First-principles data

[PBEsol on rescaled r2SCAN geometries] OsAl in Pm-3m, freestanding NW (wire axis ∥ [100], D = 1.17 nm), 24 atoms/cell, cell formula Al12Os12, 300 K, I ∥ wire axis (remark: not checked against measurements; functionals differ widely on its moments): ballistic conductance G with a rigid -0.2 eV shift of the Fermi level = 14.8 G₀, ballistic conductance G with a rigid -0.1 eV shift of the Fermi level = 13.4 G₀, ballistic conductance G with a rigid +0.1 eV shift of the Fermi level = 12.9 G₀, ballistic conductance G with a rigid +0.2 eV shift of the Fermi level = 11.9 G₀